DFT results

Task: estimate the r²SCAN result for the cesium lithium thorium oxide CsLiThO3 [Cmcm, orthorhombic].
Answer: average QTAIM charge of Cs 0.83 e, average QTAIM charge of Li 0.88 e, average QTAIM charge of Th 2.64 e and average QTAIM charge of O -1.45 e

Task: estimate the r²SCAN result for CrRh2Pd intermetallic [R-3m, rhombohedral].
Answer: ħω_p (intraband, unscreened) 5.88 eV, lowest plasmon frequency 9.10 eV, plasmonic quality factor −ε_1/ε_2 at 633 nm 0.52, solar-weighted absorptance of an optically thick sample 25 %, luminous transmittance T_lum for a 10 nm thin film 13 % and mean interband ε″ (800–2500 nm) 70

Q: What does r2SCAN+rVV10 give for Rb6ICl5 [C2/m, monoclinic]?
A: The number of 4p electrons per rubidium atom in filled states is 6.0, the occupied Rb 4p band center relative to the valence band maximum is -8.87 eV, the number of 5p electrons per iodine atom in filled states is 5.7, the occupied I 5p band center relative to the valence band maximum is -0.10 eV, the number of 3p electrons per chlorine atom in filled states is 5.8 and the occupied Cl 3p band center relative to the valence band maximum is -0.95 eV.

Task: estimate the r²SCAN result for the gold germanide AuGe [Fddd, orthorhombic].
Answer: electronic density of states at the Fermi level N(E_F) 0.42 per eV per atom

Task: estimate the r2SCAN+U shifted to the HSE06 gap result for Sr2CoWO6 [P21/c].
Answer: long-wavelength index of refraction 2.14, high-frequency relative permittivity 4.60, 589 nm refractive index 2.22, zero-frequency electronic birefringence Δn(0) 0.005, birefringence (λ = 589 nm) 0.005 and ν_d 20

Task: estimate the r²SCAN result for V4AuC2S [P-6m2].
Answer: ε_1 at 633 nm -1.6 and imaginary permittivity ε″ at 633 nm 25

Q: What does r²SCAN give for PaPuP2 [R-3m]?
A: The ħω_p (intraband, unscreened) is 2.23 eV, the minimum principal-axis bare plasma energy ħω_p,min is 2.15 eV, the lowest plasmon frequency is 16.84 eV, the solar-weighted absorptance of an optically thick sample is 55 %, the luminous transmittance T_lum for a 10 nm thin film is 42 % and the hyperbolic bandwidth is 0.00 eV.

Q: What does r²SCAN give for TiMn4Ga [C2/m]?
A: The number of 4p electrons per gallium atom in filled states is 3.0 and the gallium 4p band centre (filled states only, Fermi level at zero) is -3.34 eV.

Q: What does r²SCAN give for Sc3ZnGa intermetallic [Cmcm, orthorhombic]?
A: The incompressibility is 76 GPa.

Task: estimate the r2SCAN+rVV10 result for Ge2TeSe [R3m].
Answer: energy separation between the two highest valence bands 1.41 eV

Task: estimate the r²SCAN result for the potassium rhodium nitride K2RhN2 [P-3m1, trigonal].
Answer: N–N nearest-neighbor distance 1.22 Å, shortest Rh–N distance 1.85 Å and shortest K–N distance 3.00 Å

Task: estimate the r²SCAN result for the terbium palladium germanide TbPd2Ge [Pnma, orthorhombic].
Answer: ħω_p (intraband, unscreened) 2.34 eV, minimum principal-axis bare plasma energy ħω_p,min 1.89 eV, lowest plasmon frequency 13.28 eV, solar-weighted absorptance of an optically thick sample 46 %, luminous transmittance T_lum for a 10 nm thin film 23 % and hyperbolic bandwidth 0.00 eV